Calculated properties

r2SCAN shifted to the HSE06 gap run on orthorhombic Ca2Ge finished: refractive index n along [100] at λ = 589 nm = 4.30, n (E ∥ b, λ = 589 nm) = 4.48, real part of the refractive index for E ∥ c at 589 nm = 5.28